Computed values

* Fe2IrRh3Pt3 (#8), +0.5% (010) biaxial strain: DFT (PBEsol) (remark: not the ground state) longest Rh–neighbour distance in the first coordination sphere 2.749 Å, ε⊥ (normal to the (010) plane) -0.565 %
* La4OsRhFe2Si8 (#8), +1.5% (001) biaxial strain: DFT (r2SCAN) longest Rh–neighbour distance in the first coordination sphere 2.411 Å, ε⊥ (normal to the (001) plane) -1.216 %
* Rh6Pt (#12), uniaxial [010] strain of +0.8%: DFT (r2SCAN) longest Rh–neighbour distance in the first coordination sphere 2.738 Å, average lateral strain -0.251 %
* CrRh (#51): DFT (r2SCAN) longest Rh–neighbour distance in the first coordination sphere 2.736 Å
* Rh5Cu2 (Immm), -2.4% uniaxial strain along [001]: DFT (r2SCAN) longest Rh–neighbour distance in the first coordination sphere 2.689 Å, average lateral strain 0.784 %
* Rh3Pt4 (#71), at 2 GPa: DFT (r2SCAN) longest Rh–neighbour distance in the first coordination sphere 2.790 Å, dilatation ΔV/V -0.709 %
* RhLiZnGa (Pm), +1.5% uniaxial strain along [001]: DFT (r2SCAN) (remark: doubtful: the cell may not be fully relaxed) longest Rh–neighbour distance in the first coordination sphere 3.265 Å
* Co2RhNi2Al5 (#38), +0.5% (010) biaxial strain: DFT (r2SCAN) longest Rh–neighbour distance in the first coordination sphere 2.907 Å, ε⊥ (normal to the (010) plane) -0.297 %
* Cd2LaRh (#63), uniaxial [010] strain of +1%: DFT (r2SCAN) longest Rh–neighbour distance in the first coordination sphere 3.193 Å, average lateral strain -0.259 %
* WCo4Rh4 (#8), +1% (100) biaxial strain: DFT (PBEsol) longest Rh–neighbour distance in the first coordination sphere 2.695 Å, ε⊥ (normal to the (100) plane) -0.615 %